First-principles data

Y₄Hf₄N₉ [Immm], (010)-oriented surface by r2SCAN → surface energy 1.49 J/m2
GeAs [P3̄m1], (0001)-oriented surface by r2SCAN → surface energy 0.20 J/m2
orthorhombic CsSnBr₃ [Pnma], (110)-oriented surface by r²SCAN+rVV10 → surface energy 0.22 J/m2
BaIr2As2 [I4/mmm], (105) surface by r²SCAN+rVV10 → surface energy 0.95 J/m2
Ta₃NbW₂Re₄ [I4/mmm], (118)-oriented surface by r2SCAN → surface energy 3.52 J/m2
Co2GaAl [Fm-3m], (210) surface by r2SCAN → surface energy 2.28 J/m2
β-Y₂Si₂O₇ [C2/m], (132)-oriented surface by r2SCAN → surface energy 1.25 J/m2
BaCu₂Si [Pmmn], (121)-oriented surface by r2SCAN → surface energy 0.82 J/m2
HfRuTe4 [Pnma], (100) surface by r²SCAN+rVV10 → surface energy 0.56 J/m2
MnFe₃Al₄ [P4/mmm], (103)-oriented surface by r2SCAN → surface energy 1.72 J/m2
GdIn₁₂Al₃F₂₄ [Fmmm], (011)-oriented surface by r2SCAN (remark: perhaps lowered by a distortion) → surface energy 0.03 J/m2
Ag₂CdGeS₄ [Pc], (110)-oriented surface by r²SCAN+rVV10 → surface energy 0.42 J/m2
PdPtHg₂ [Cmcm], (111)-oriented surface by r2SCAN → surface energy 0.80 J/m2
Sc₄ZrN₅ [Cmmm], (110)-oriented surface by r2SCAN → surface energy 1.78 J/m2
Sr6AlZr2Ge2TaO18 [I4/m], (001) surface by r2SCAN → surface energy 1.23 J/m2
Ca2AuAs [P21/m], (011) surface by r2SCAN → surface energy 0.66 J/m2
Pt₁₇Ge₉ [Amm2], (013)-oriented surface by r2SCAN → surface energy 1.30 J/m2
Cu₁₆Cd₈GeSi₈Te₇S₂₄ [Cm], (001)-oriented surface by r2SCAN (remark: may be polar) → surface energy 0.64 J/m2
Os₂Ga₅Si [Pnnm], (100)-oriented surface by r2SCAN → surface energy 1.13 J/m2
GaTe [R3m], (0001)-oriented surface by r²SCAN+rVV10 → surface energy 0.12 J/m2
GaAlP₂ [Pmc2₁], (120)-oriented surface by r2SCAN → surface energy 0.85 J/m2
Sr₃AlN₃ [P6₃/m], (101̄2)-oriented surface by r²SCAN+rVV10 → surface energy 0.91 J/m2
RbMoReO₇ [Cmc2₁], (150)-oriented surface by r²SCAN+U+rVV10 (remark: perhaps lowered by a distortion) → surface energy 0.36 J/m2
ZrMo₂O₈ [C2/c], (110)-oriented surface by r2SCAN → surface energy 0.56 J/m2